Compound; System; Theory; Remark; Initial-state Zn 1s binding energy relative to the average for zinc in the defect-free film [eV]; Initial-state contribution to the Zn 1s binding energy shift, referenced to the same atom with no defect present [eV]
low-density a-InGaZnO₄ (ρ = 5.53 g/cm³); "Zn atom (bonded to 3 O and 1 H; to 4 O without the defect; 1.77 Å from the defect) at an O vacancy holding two H (charge +2; as one H on metal and a hydroxyl; the missing O was bonded to 2 In, 1 Ga and 1 Zn; nearest metals Ga at 1.7 Å, Zn at 2.0 Å, In at 2.6 Å, In at 2.9 Å and Ga at 3.1 Å)"; r2SCAN meta-GGA; "not checked against measurements; a learned potential made the glass; without the cell's charged background, about 0.2 eV higher per unit of positive charge; with the core hole its sign may differ"; 0.82; 0.79